Calculated properties

Task: estimate the r2SCAN+SOC result for the (100) surface of orthorhombic RhPt2B (Pmmn) (6.9 Å thin film).
Answer: work function 4.91 eV